Calculated properties

Q: What does PBE0 give for Tl2ZnI3Cl (space group P21, no. 4) (remark: doubtful: it includes the strain energy of another functional's geometry)?
A: The energy relative to the composition-weighted average of Tl2ZnI4 and Tl2ZnCl4 in their P21 forms is 2.540 meV/atom.

Q: What does SCAN give for Tl2ZnI2Cl2 (space group P21) (remark: doubtful: it includes the strain energy of another functional's geometry)?
A: The energy relative to the composition-weighted average of Tl2ZnI4 and Tl2ZnCl4 in their P21 forms is 4.923 meV/atom.